DFT results

clean RuO2(110) slab, etch step ClF3(g) → ClF (near the surface, with no covalent bond to it) + 2 F (each on 1 Ru) (ClF3 breaking its Cl-F bond), 1.18 nm² surface cell; r2SCAN+rVV10 (remark: not checked against measurements; no saddle was found; r2SCAN+rVV10's magnetism here may be an artefact); activation energy referenced to the starting configuration of the path: 0.00 eV
reaction Ir(MeCp)(chd)* → Ir(MeCp)* + chd* on Ir(211) precovered with 5.5 H per nm², 1.82 nm² cell, chd: 1,3-cyclohexadiene; rev-vdW-DF2 (remark: this method missed its lab check on clean surfaces' barriers; the clean surface's value is doubtful); coverage-induced shift of the transition-state energy from its clean-surface value, both relative to the gas phase: 1.16 eV
Ta on W's site in free-standing monolayer WSe2 (2H) under 2% biaxial compression; dielectric-dependent range-separated hybrid r2SCAN (remark: a charge is only barely stable); ground-state charge for electron chemical potential at midgap: -1 e; highest stable charge state: 1 e; q_min (stable charge states): -1 e
gas-phase reaction [AlMe2(OAc)]2 → 2 AlMe2(OAc); a collision-limit estimate on ωB97M(2)//PBE0-D3(BJ) (remark: not checked against measurements); log10 of the upper limit to the high-pressure-limit rate constant (s⁻¹) at 200 °C: 6.1; log10 of the upper limit to the high-pressure-limit rate constant (s⁻¹) at 300 °C: 8.3; log10 of the upper limit to the high-pressure-limit rate constant (s⁻¹) at 400 °C: 9.8
Si(100)-(2×1), with one H on each dimer atom, one impact of a neutral 25 eV Kr atom, incident along the normal, on a line that passes 1.92 Å from Si 1.2 Å below the top and 0.14 Å from Si 2.5 Å below the top, slab at 0 K, depths below the host's highest atom, negative above it; r2SCAN molecular dynamics (remark: one trajectory, not a mean); distance from the impinging particle to its closest neighbor after 1.3 fs of simulation time: 3.13 Å; distance from the impinging particle to its closest neighbor after 9.8 fs of simulation time: 2.88 Å; distance from the impinging particle to its closest neighbor after 18.4 fs of simulation time: 2.80 Å; distance from the impinging particle to its closest neighbor after 27.1 fs of simulation time: 2.91 Å; distance from the impinging particle to its closest neighbor after 35.9 fs of simulation time: 2.51 Å; distance from the impinging particle to its closest neighbor after 45.4 fs of simulation time: 2.23 Å
BN (boron nitride) (No. 216), (C(N) + Mg(B)) complex, charge 0, C3v symmetry, atom: the defect's C, with 3 B and 1 Mg as neighbours; RPBE at r2SCAN's lattice; Einstein wavenumber ν̃_E in the stiffest direction with the remaining atoms held fixed: 938 cm^-1
Ge (germanium), (Sb(Ge) + O(i)) complex, at the measured lattice, charge +1, C1 symmetry, local vibrational mode: the highest of 2, an asymmetric Ge-O-Ge stretch; r²SCAN; ω_harm: 836 cm^-1; ω_harm (64-site cell, 1 k-point): 833 cm^-1; harmonic wavenumber after ¹⁶O → ¹⁸O isotopic substitution of the defect's oxygen: 793 cm^-1
reaction ZrCpCl3* + H* → ZrCl3* + CpH* on Si-terminated ZrSi2(021) (axes c < a < b); rev-vdW-DF2 (remark: the saddle is only one stage's, and another may be higher; DFT didn't follow the whole path); zirconium-carbon distance in the activated complex (bond being broken): 2.43 Å; forming C-H bond distance at the TS: 1.51 Å; magnitude of the imaginary frequency at the transition state in the rigid-slab approximation: 949 cm^-1; net charge on the adsorbate at the saddle point (Bader partitioning): -0.29 e; E_ZPE(TS) − E_ZPE(IS): -0.11 eV